We ran r2SCAN meta-GGA on an O vacancy near the interface of m-HfO2(001) on a-SiO2 (0.6 Å into the amorphous SiO2 from interface 1, at a site bonded to 1 Hf + 1 Si) (remark: one site in one model; the same calculation in HSE06 missed its lab check) and found that its (+2/0) charge transition level above the VBM of monoclinic HfO2 is 3.35 eV.